Calculated properties

PtNi3Si2 (space group P-6m2, No. 187)
functional: PBEsol+DMFT
largest screened d-shell local moment in the paramagnetic phase: 0.091 μB
maximum instantaneous local moment of a d shell: 0.991 μB
quasi-particle mass in units of the bare band mass: 1.315

In4Hf2GeO12 (space group P1, No. 1), on the lattice of In4Hf2SnO12
functional: GGA-PBEsol
calculated bandgap energy: 2.05 eV